gaseous AlH(NMe2)2, name: bis(dimethylamido)hydridoaluminium | ωB97M-V without VV10//ωB97X-D3(BJ) | μ_tot 0.85 D
gaseous PtI3 | PBE0-D3(BJ) | molecular dipole 0.51 D | HOMO energy level -7.13 eV | calculated HOMO/LUMO gap, ΔE_H-L 1.98 eV | zero-point vibrational correction 4.4 kJ mol⁻¹ | standard entropy S° at 298 K 403 J/(mol K) | harmonic frequency of the strongest IR band 233 1/cm
gaseous RuI2(CO), name: carbonyldiiodoruthenium | ωB97M-V without VV10//ωB97X-D3(BJ) | μ_tot 0.19 D
gaseous GaMe(SH), name: methyl(sulfanyl)gallium | ωB97M-V without VV10//ωB97X-D3(BJ) | μ_tot 1.57 D